Calculated properties

## In2 Pd1(111) surface [Fm-3m], 14.7 Å film
HISS results
remark: doubtful: it includes the strain energy of another functional's geometry
surface energy: 0.85 J/m2